gas-phase formation of Zr(SiH₃)Cl₃ and SiH₃Cl from ZrCl₄ and Si₂H₆ by silylation by CCSD(T)//ωB97X-D3(BJ) (remark: not checked against measurements; its basis overbinds saddles with such heavy atoms, so the barrier is probably too low) => activation enthalpy at 298 K (from separated reactants, singlet path) 150.8 kJ/mol
reactant complex (RC) for the ligand-exchange reaction InCl₃ + Zn(C₂H₅)₂ → In(C₂H₅)Cl₂ + Zn(C₂H₅)Cl in the gas phase, singlet by ωB97X-D3(BJ) => entropy at 298 K and 1 bar relative to the separated reactants -172.6 J/(mol K), In-C distance (additional bond between the two reactants) 2.66 Å, In-C Mayer bond order (additional bond between the two reactants) 0.23, total Hirshfeld charge on the first reactant's atoms -0.02 e
rutile (TiO₂), nearest-neighbor Hᵢ–Hᵢ pair, charge +2, C1 symmetry, local vibrational mode: the 3rd highest of 4, a bend or wag of H across its bond to O by r2SCAN meta-GGA (remark: the perfect host has unstable modes in r2SCAN) => harmonic wavenumber 1070 cm-1, harmonic wavenumber (¹⁸O in place of ¹⁶O at an O 0.98 Å from the defect's H) 1068 cm-1
CH₃CH₂C* → CH₃CHC* + H* on N/Ti-terminated TiN(100) by rev-vdW-DF2 (remark: not checked against measurements) => reaction energy (each species adsorbed separately) 0.55 eV
4H-SiC(0001) slab with every top-layer silicon atom terminated by one hydrogen atom, reaction Mo(CO)6 → Mo(CO)5* + CO, 0.98 nm² cell, gas at 10 Pa by transition-state theory on optB88-vdW//r2SCAN+rVV10 (remark: r2SCAN+rVV10 missed its lab check on sticking probabilities; on the hexagonally stacked one of this polytype's two terraces; the saddle may be that of another motion) => Arrhenius activation energy of the reaction from the adsorbed state (250 °C) 1.49 eV, log10 of the rate constant of the reaction from the adsorbed state in s⁻¹ (250 °C) -0.5, log10 of the reverse rate constant in s⁻¹ (250 °C) 6.9, log10 of the reaction probability per collision (250 °C) -14.0
amorphous-phase Ta₂O₅, reaction Ta-O + HF → Ta-F + H-O of one molecule with one Ta-O bond, at one 2.06 Å bond picked for a low transition state, with the attacked Ta bonded to 5 O, and the leaving O to 2 Ta at an angle of 139° to the bond by PBE0-D3(BJ) on r2SCAN+rVV10 geometries (remark: not checked against measurements; a learned potential made the glass; other bonds change too; the search is unsure in glasses with a metal) => energy of the molecule beside the bond before it reacts (relative to the free gas and the empty glass) -0.22 eV
amorphous 3:1:2 indium-gallium-zinc oxide, O atom (neighbours In at 2.16 Å (which has 5 O), In at 2.16 Å (5 O), Ga at 2.17 Å (5 O), In at 2.24 Å (6 O)), defect-free, quenched sample 4 by LAK ΔSCF on r2SCAN geometries (remark: not checked against measurements; a learned potential made the glass) => core-level O 1s binding-energy shift (relative to its element's mean in the defect-free film) -0.53 eV
amorphous Al₂O₃ surface bearing 7.2 OH groups per nm², reaction [CHO2]* + MoCl5 → Cl* + [CHO2]MoCl4* at a full inhibitor layer of HCOOH (bound by HCOOH + OH* → CHO2* + H2O; 4.5 per nm²), less one molecule per cell,, 1.11 nm² cell by r2SCAN+rVV10 (remark: one patch of a glass that a learned potential made; the slab has a lower form) => reacting Mo-O distance at the transition state 2.24 Å, reacting Cl-Al distance at the transition state 2.23 Å, reacting Mo-Cl distance at the transition state 3.69 Å
diamond cubic Si (Fd-3m), interstitial B, charge +1, C3v symmetry, local vibrational mode: the only one by RPBE at r2SCAN's lattice => harmonic wavenumber (64-site cell, one k-point) 698 cm-1
InGaZnO₄ in a low-density amorphous state at 5.53 g/cm³, O atom (bonded to 1 In and 2 Ga; 3.76 Å from the defect) at interstitial H (charge -1; as a hydroxyl; nearest metals In at 2.6 Å, Ga at 2.6 Å, Ga at 3.1 Å, In at 3.3 Å and Ga at 3.4 Å) by r2SCAN meta-GGA (remark: such values missed their lab check; a learned potential made the glass; metals trap two of the electrons, and in HSE06 such forms are almost never as stable as charge +1; the sign means little, as η is near 1) => quadrupole coupling C_Q of ¹⁷O -5.22 MHz, field-gradient asymmetry η 0.90
one Ir atom on a free-standing 1H-WSe₂ sheet missing one complete WSe_6 trigonal prism by r2SCAN+rVV10 (remark: this method missed its lab check; the empty opening is metastable) => binding energy (at its deepest site, against the free atom, positive if bound) 8.28 eV, energy relative to bulk Ir (at its deepest site) -0.69 eV, energy relative to an adatom on the pristine sheet (at its deepest site) -5.72 eV
Hf₀.₅Zr₀.₅O₂:Mg (Pca2₁, 3.12% cation-site substitution, 1.56% of O sites vacant for charge balance), (111) film at -1% biaxial strain, one quasi-random Zr16Hf15MgO63 cell, uniform polarization reversal with the polar and spacer layers swapping roles by r2SCAN+rVV10 => mean travel of the anions relative to the cations 0.560 Å, effective charge of an anion over its travel -1.96 e